Calculated properties

monoclinic BiSO$_3$F in P2$_1$/m by hybrid DFT (HSE06) (remark: doubtful) -> orientationally averaged effective hole mass (harmonic average) 1.356 mₑ